DFT-r2SCAN predicts that Cd_In at the In core of the 30° Shockley partial dislocation in cubic InP [F$\bar{4}$3m, #216] (Burgers vector 1/6⟨112⟩, line along ⟨110⟩, glide plane (111), core structure: glide set, with its core atoms paired along the line, one defect per 16.7 Å of line) has a nearest-neighbor distance of Cd at the dislocation core, charge state +1 of 2.47 Å, a Löwdin Q(Cd), core site, charge state +1 of 1.23 e, a distance of the lowest-energy site from the dislocation core centre, charge state +1 of 0.8 Å and an excess Voronoi volume, in the undecorated dislocation core, of the lowest-energy site for defect charge +1 of 4.2 %.